According to transition-state theory on rev-vdW-DF2//r2SCAN+rVV10, the reaction O-H* + MoO2Br2 → O-MoOBr2(OH)* on amorphous Ta<sub>2</sub>O<sub>5</sub> surface with an OH density of 4.7 nm⁻² (cell footprint 1.27 nm², gas pressure set to 10 Pa) (remark: this method missed its lab check on sticking probabilities; a higher saddle may lie on the way; includes a surface proton's move; one patch of a glass that a learned potential made; other bonds change too; the slab has a lower form; with estimated vibrations) has a log10 of the rate constant of the reaction from the adsorbed state in s⁻¹ (250 °C) of 11.7. According to HSE06 on r2SCAN geometries, an H atom (neighbours Zn at 1.72 Å (which has 3 O); nearest O at 2.41 and 2.43 Å) with the most spin in its sphere at an O vacancy holding two H (charge +1; as two H on metals; the missing O was bonded to 2 Ga and 1 Zn; nearest metals Ga at 1.7 Å, Zn at 1.8 Å, Ga at 2.9 Å, Zn at 3.5 Å and Zn at 3.5 Å) in amorphous Ga-Zn oxide (Ga:Zn = 1:5) (remark: a learned potential made the glass; this form is never the stable one in HSE06) has an isotropic ¹H hyperfine coupling of 945 MHz, a principal ¹H hyperfine value (smallest in size) of 944 MHz, a principal ¹H hyperfine value (middle in size) of 944 MHz and a principal ¹H hyperfine value (largest in size) of 947 MHz. At the r2SCAN+rVV10 level, one Xe atom in OSG network (SiCOH) of composition Si<sub>30</sub>C<sub>10</sub>O<sub>55</sub>H<sub>30</sub> with a third as many CH3 groups as silicon atoms (at the transition state in the bottleneck of one simulation cell, centered 1.5 Å from the nearest atom of the unperturbed glass, shortest contact Xe···H 2.81 Å) (remark: the glass is a bond-switching model) shows a harmonic wavenumber of the guest with the glass held still (highest mode) of 100 cm-1 and a harmonic wavenumber of the guest with the glass held still (2nd highest mode) of 80 cm-1. At the r2SCAN ΔSCF on r2SCAN+rVV10 geometries level, a surface O atom (bonded to Si; accepting an H bond from N, accepting an H bond from O; 0.5 Å below the adsorbate-free surface's top heavy atom) beside reacted Zr(NEt2)4 (turned into C16H42N4Zr (with H2 from the slab, on O)) on α-cristobalite SiO<sub>2</sub>(101) with 4.9 Q³ silanols/nm² (θ = 0.61 nm⁻²) (remark: its lab check passed, but had no case like this; other products may be lower) shows a core-level O 1s binding energy (from the vacuum level of the adsorbate-free surface, calibrated to one measured line) of 535.24 eV, a core-level O 1s binding-energy shift (relative to the substrate's own line) of -2.73 eV, an initial-state part of the O 1s shift (relative to the substrate's own line) of -2.00 eV and a final-state (screening) part of the O 1s shift (relative to the substrate's own line) of -0.73 eV. According to LAK on r2SCAN geometries, an In atom (neighbours O at 2.08, 2.28, 2.31, 2.38 and 2.47 Å; nearest metal Zn at 2.92 Å; 2.24 Å from the defect) with the most spin in its sphere at an O vacancy holding two H (charge +1; as one H on metal and a hydroxyl; the missing O was bonded to 1 In and 2 Ga; nearest metals Ga at 2.0 Å, Ga at 2.2 Å, In at 2.3 Å, Zn at 2.9 Å and Zn at 3.0 Å) in InGaZnO<sub>4</sub> with an amorphous structure (remark: a learned potential made the glass; it may ionize in a larger cell; this form is never the stable one in HSE06) has a net s spin on the atom (in its PAW sphere) of 0.204 electrons, a net p spin on the atom (in its PAW sphere) of 0.068 electrons and a net d spin on the atom (in its PAW sphere) of -0.005 electrons. At the rev-vdW-DF2//r2SCAN+rVV10 level, the reaction SiH3Cl(g) → SiH3* + Cl* (dissociative adsorption) at two neighbouring atoms of a step's edge (bare Si and bare Si) on otherwise H-covered Si(001)-2×1 with unrebonded SB steps (4.73 nm² cell) (remark: r2SCAN+rVV10 missed its lab check on barriers; a spin crossing wasn't calculated) shows an activation barrier (from the adsorbed state) of 0.14 eV, a transition-state energy (relative to the separated reactants) of -0.16 eV, a reverse barrier of 2.18 eV and an overall barrier (largest rise from any state to a later one) of 0.14 eV. According to HSE06 on r2SCAN geometries, a Ga atom (bonded to 4 O; 3.03 Å from the defect) at interstitial H (charge -1; as H on metal; nearest metals Ga at 1.6 Å, Ga at 2.4 Å, Ga at 2.9 Å, Ga at 3.0 Å and Zn at 3.1 Å) in amorphous Ga-Zn oxide (Ga:Zn = 5:1) (remark: such values missed their lab check; a learned potential made the glass; usually not the lowest form at this charge) has a quadrupole coupling C_Q of ⁷¹Ga of 17.6 MHz. At the LC-ωPBE-D3(BJ)/SMD//B3LYP-D4 level, the aqueous-phase reaction of F⁻ with Si(SiH<sub>3</sub>)(OH)<sub>2</sub>-SiH<sub>3</sub> (Si cluster model) that breaks the Si-Si bond (associative pathway, 3 additional explicit waters, etchant concentration 1 mol/L) (remark: this method missed its lab check; the change with temperature is unreliable) shows a log10 of the Eyring rate per bond in s⁻¹ (80 °C, 1 mol/L of etchant) of 1.3. According to r2SCAN+rVV10, wurtzite GaN with 8.33% Y on the cation sublattice ((0001) film, +2% epitaxial strain, one Ga<sub>44</sub>Y<sub>4</sub>N<sub>48</sub> SQS supercell) (remark: not checked against measurements) has a longitudinal sound speed along c at open circuit of 7.41 km/s. At the r2SCAN-D4//ωB97X-D3(BJ) level, the gas-phase dissociative electron attachment e⁻ + TiCp(NH2)2 → Ti(NH2)2⁻ + Cp (remark: not checked against measurements) shows a thermochemical threshold energy at 0 K of 3.82 eV. At the B3LYP-D4/C-PCM level, the first intermediate in the aqueous cleavage of the Si-Si bond of SiH(SiH3)2-SiH3 (a cluster model of silicon) by NH2O⁻ (3 further explicit waters, etchant at 1 mol/L, associative path; at this point: adduct) shows a Si-Si distance (bond to the leaving group) of 2.496 Å, a Si-O distance (new bond) of 1.915 Å and an angle between the new bond and the bond to the leaving group of 175 degrees. According to DFT-PBEsol, a coherent epitaxial Os film on Ag(111) (remark: the same calculation in r2SCAN+rVV10 missed its lab check on wetting) has an energy per atom to add monolayer 1 from the unstrained bulk metal (negative if it wets) of 2.28 eV, an energy per atom to add monolayer 2 from the unstrained bulk metal of -0.34 eV, an energy per atom to add monolayer 3 from the unstrained bulk metal of 0.11 eV, a change in surface energy from the first monolayer, against the bulk metal of 5.13 J/m², a binding energy per atom of the first monolayer against free atoms (positive if bound) of 7.18 eV and an energy per atom to bury the first monolayer under the substrate's top layer of -0.44 eV.